Calculated properties

## dried amorphous SiO₂ substrate with exposed, strained silicon sites and 1.4 × 10¹⁴ free OH groups per cm², F atom (bonded to Si of the surface; level with the adsorbate-free surface's top heavy atom) of reacted F2 (split into 2 × F (on Si)), adsorbed at an areal density of 0.69/nm²
HSE06 ΔSCF on r²SCAN+rVV10 geometries results
remark: its lab check passed, but had no case like this; one small patch, and a learned potential made the glass; the surface is metastable, as it has a lower form; other products may be lower
core-level F 1s binding energy (from the vacuum level of the adsorbate-free surface, calibrated to one measured line): 692.26 eV

## non-crystalline Hf₀.₅Zr₀.₅O₂ layer over a non-crystalline SiO₂ underlayer, Si atom (bonded to 4 O at 1.57 to 1.62 Å; 5.8 Å into the amorphous SiO2 from the interface) in a stack
r²SCAN ΔSCF on HSE06 geometries results
remark: atoms' shifts narrowly missed their lab check; one small model of the interface; the frozen core made Si's shifts 12% too large in test molecules
core-level Si 2p binding-energy shift (relative to the mean line inside the amorphous SiO2): -0.17 eV

## bare Ge(100), with buckled dimers (p(2×2)), reaction GeCl4 → GeCl3* + Cl*, 1.28 nm² cell
rev-vdW-DF2//r²SCAN+rVV10 results
remark: not checked against measurements
reaction energy (from the separated reactants to the adsorbed products): -2.29 eV

## otherwise H-passivated (110) surface of Si, band of the Si-H stretch of SiH bonded to Si (one mode per cell) at the reacting site after the step Si2H5* → SiH* + SiH4(g) (at two bonded surface atoms (Si-Si2H5 and Si-H)), computational cell 1.3 nm² in area
GGA-PBEsol results
remark: not checked against measurements; the product may have lower forms
infrared intensity (per cell, field normal to the surface): 1.6 km/mol

## monoclinic HfO₂, vacancy–zirconium complex (Va_{O}–Zr_{Hf}), charge 0, on the O site with 4 Hf at 2.14 to 2.25 Å, atom: Hf with 6 O at 2.05 to 2.21 Å, 2.1 Å from the defect
r²SCAN ΔSCF results
remark: such values missed their lab check, which had only other elements; the frozen core may make Hf's shifts 10 to 20% too large
core-level Hf 4f binding-energy shift (relative to the perfect crystal): -0.52 eV
initial-state part of the Hf 4f shift (relative to the perfect crystal): -0.11 eV
final-state (screening) part of the Hf 4f shift (relative to the perfect crystal): -0.41 eV

## CH₂C(CH₂)O* → CH₂C(CH)O* + H* on Cu(111)
rev-vdW-DF2 results
remark: not checked against measurements
reaction energy (each species adsorbed separately): 1.06 eV

## antiferrodistortive SrTiO₃, copper-on-titanium substitution (Cu_{Ti}), charge -2, spin 1/2, about C1 symmetry, nucleus: O with 1 Ti at 1.82 Å, 1 Cu at 2.06 Å and 4 Sr at 2.56 to 2.91 Å, 2.06 Å from the atom with the most spin
r²SCAN on HSE06 geometries results
remark: some of the distortion may be the host's own
quadrupole coupling eQVzz/h of ¹⁷O: -1.34 MHz
net spin on the atom (in its Voronoi cell): 0.032 electrons

## CH₃CHC(O)CHCHCHC* → CH₂CHC(O)CHCHCHC* + H* on Rh(111)
rev-vdW-DF2 results
remark: not checked against measurements
reaction energy (each species adsorbed separately): -0.17 eV

## clean antimony-terminated silicon (001) surface, 2×1, reaction Sn (adatom) + Sb (top layer) → Sn (top layer) + Sb (adatom) (an adatom's exchange into the top layer), slab model with a 2.36 nm² lateral cell
transition-state theory on rev-vdW-DF2//r²SCAN+rVV10 results
remark: not checked against measurements; a spin crossing wasn't calculated; the path was followed in a higher electronic state
log10 of the rate constant of crossing the barrier in s⁻¹ (400 °C): 5.1
log10 of the rate constant of crossing the barrier in s⁻¹ (600 °C): 6.8
log10 of the rate constant of crossing the barrier in s⁻¹ (800 °C): 7.9
log10 of the rate constant of crossing the barrier in s⁻¹ (1000 °C): 8.6

## unsupported (011) nanosheet comprising 8 cationic layers of m-Hf₀.₅Zr₀.₅O₂ (P21/c), Hf/Zr/Hf/Zr plane sequence, 3 O replaced per side per 38 Å² cell, with 2 F for every O removed
r²SCAN+rVV10 results
remark: not checked against measurements
surface stress along the cell's 5.11 Å edge (positive if tensile): 0.66 N/m
surface stress perpendicular to the cell's 5.11 Å edge (positive if tensile): 0.13 N/m
magnitude of the shear surface stress along the cell's 5.11 Å edge: 1.43 N/m

## capture of a free electron by vapor-phase RuF₂(CO) with dissociation to RuF₂⁻ + CO
B2GP-PLYP-D3(BJ)//ωB97X-D3(BJ) results
remark: not checked against measurements
thermochemical threshold energy at 0 K: -0.94 eV

## gaseous TiCl(NMe2), name: chloro(dimethylamido)titanium
binary-encounter-Bethe (BEB) theory on Hartree-Fock orbitals with an ωB97M-V threshold results
remark: not checked against measurements; Hartree-Fock's electronic state may differ from DFT's
peak total electron-impact ionization cross section: 14.6 Å²
electron energy at the peak of the ionization cross section: 74 eV